formula & system & theory & remark & average calcium Born charge along a [e] & avg. Ca Born effective charge (BEC, bb component) [e] & mean Z*$_{cc}$(Ca) [e] & average lead Born charge along a [e] & avg. Pb Born effective charge (BEC, bb component) [e] & mean Z*$_{cc}$(Pb) [e] \\
\hline
perovskite CaTiO3 with 4 Pb for Ca in 8 formula units & one quasi-random cell, stress-free, space group P42mc, pseudocubic axes a ≤ b ≤ c & PBEsol on r²SCAN+rVV10 geometries & not checked against measurements; functionals give different forms of the perovskite cell; one mode may be slightly unstable & 2.66 & 2.66 & 2.60 & 3.38 & 3.38 & 3.67 \\